1. monoclinic copper germanium sulfide (space group No. 9), missing Ge atom, optimal growth conditions for forming the defect: r2SCAN with HSE06 band edges formation energy E_f of the defect with charge -1 for a Fermi level at the top of the valence band 3.88 eV, formation energy E_f of the defect with charge -2 for a Fermi level at the top of the valence band 4.25 eV, formation energy E_f of the defect with charge -3 for a Fermi level at the top of the valence band 5.21 eV, formation energy E_f of the defect with charge -4 for a Fermi level at the top of the valence band 7.08 eV
2. Dy(IO3)3 (dysprosium iodate) (space group No. 14), S dopant on an O site, 4e site (0.37, 0.66, 0.05), in equilibrium with the decomposition products of the host: r2SCAN with HSE06 band edges (remark: further charges may be stable) formation energy E_f of the defect with charge +4 for a Fermi level at the top of the valence band 2.43 eV, formation energy E_f of the defect with charge +3 for a Fermi level at the top of the valence band 3.95 eV, formation energy E_f of the defect with charge +2 for a Fermi level at the top of the valence band 5.15 eV, formation energy E_f of the defect with charge 0 for a Fermi level at the top of the valence band 8.30 eV